Computed values

WMoSe4 (P-6m2), -2.25% uniaxial strain along [0001] by optB88-vdW -> V/N 21.1 Å^3/atom
InAlN2 (Pna21), +1% uniaxial strain along [010] by r²SCAN -> V/N 12.8 Å^3/atom